Calculated properties

amorphous InGaZnO4 of low density (5.24 g/cm³), Zn atom (with a share of the trapped electrons; neighbours O at 1.94 and 1.99 Å; nearest metal Ga at 2.46 Å; 3.83 Å from the defect) at interstitial H (charge -1; as a hydroxyl; nearest metals Zn at 2.7 Å, In at 2.7 Å, Ga at 3.0 Å, Ga at 3.1 Å and In at 3.2 Å) | HSE06 ΔSCF on r2SCAN geometries (remark: not checked against measurements; a learned potential made the glass; metals trap two of the electrons, and in HSE06 such forms are almost never as stable as charge +1; includes a lasting rearrangement of the glass; without the cell's charged background, about 0.2 eV higher per unit of positive charge) | XPS chemical shift ΔE<sub>b</sub> of the Zn 2p level relative to its mean in the defect-free film: 0.63 eV